First-principles data

compound & symmetry & system & method & work function Φ [eV] \\
\hline
TaAsS2 & R-3m & (0001) surface & r2SCAN+rVV10 & 6.04 \\